{"compound": "orthorhombic Sb2Se3", "space_group": "Pnma", "system": "interstitial B", "method": "DD-RSH-CAM", "remark": "a lower state may be missing; this method missed its lab check", "E(+1/+3) - E_VBM [eV]": 0.51, "E_CBM - E(+1/+3) [eV]": 0.86, "E(−1/+1) - E_VBM [eV]": 1.23, "E_CBM - E(−1/+1) [eV]": 0.15}
{"compound": "m-hafnium oxide", "system": "Al_{Hf}–Nb_{Hf} complex, in its lowest form at each charge", "method": "r²SCAN", "remark": "its two charges lie on unlike sites or axes; not checked against measurements", "E(−1/0) - E_VBM [eV]": 3.48, "pressure coefficient of ε(0/-1) − EV [meV/GPa]": 18, "pressure coefficient of the depth of the (0/-1) charge transition level below the conduction band edge [meV/GPa]": -13}
{"compound": "alpha-alumina", "space_group": "R-3c, No. 167", "system": "N_{O}, net spin 1 μB at charge +4 and 0 μB at charge +3", "method": "HISS", "remark": "it has rearranged away from the named sites; the same atoms are lower as another defect; an unsure charge correction; this method missed its lab check", "E(+3/+4) - E_VBM [eV]": 0.80, "E_CBM - E(+3/+4) [eV]": 8.64}
{"compound": "aluminum nitride (AlN)", "system": "Cl_{N}, net spin 0 μB at charge 0 and 1 μB at charge -1", "method": "HSE", "E(−1/0) - E_VBM [eV]": 5.36, "E_CBM - E(−1/0) [eV]": 0.23}
{"compound": "2H-molybdenum ditelluride", "system": "Pb_{Mo}", "method": "r2SCAN+rVV10 with HSE06 band edges", "remark": "spin-orbit coupling matters here, and is left out; a charge may not be stable", "E(−2/−1) - E_VBM [eV]": 1.08, "E_CBM - E(−2/−1) [eV]": 0.11}
{"compound": "YAl3N4", "space_group": "Cm", "system": "Bi on Al's site, an ordered alloy, on the 2a site with 4 N neighbours at a mean 1.96 Å", "method": "r2SCAN with HSE06 band edges", "remark": "spin-orbit coupling matters here, and is left out; a charge may not be stable; the host's gap may be too narrow", "E(−1/0) - E_VBM [eV]": 2.80, "E_CBM - E(−1/0) [eV]": 0.91, "E(−2/−1) - E_VBM [eV]": 2.83, "E_CBM - E(−2/−1) [eV]": 0.88}
{"compound": "rhombohedral yttrium oxyfluoride", "system": "Pd_{Y}", "method": "G0W0 from r2SCAN + r2SCAN relaxation energies", "remark": "less sure for a partly filled d or f shell; the host's gap may be too narrow; not converged with the cell's size; not checked against measurements", "E(−2/−1) - E_VBM [eV]": 4.44, "E(−3/−2) - E_VBM [eV]": 5.56}
{"compound": "monoclinic zirconia", "system": "C_{O}–La_{Zr} complex, in its lowest form at each charge", "method": "DD-r2SCAN", "remark": "not checked against measurements", "E(−1/0) - E_VBM [eV]": 3.69, "pressure coefficient of ε(0/-1) − EV [meV/GPa]": -11, "pressure coefficient of the depth of the (0/-1) charge transition level below the conduction band edge [meV/GPa]": 13}